[LDA] gallium trichloride in P-1, triclinic: calculated direct gap E_g,dir = 3.871 eV
[M08-HX] ordered Sc₀.₂₅Ga₀.₂₅Al₀.₅N in P4mm, tetragonal: calculated direct gap E_g,dir = 4.695 eV
[HSE06] ordered K₀.₅Na₀.₅AgC₂N₂ in P2/m, monoclinic: calculated direct gap E_g,dir = 4.656 eV
[HSE06] CsZnSb in P63/mmc: calculated direct gap E_g,dir = 1.163 eV, m_h* (harmonic average over directions) = 0.139 m₀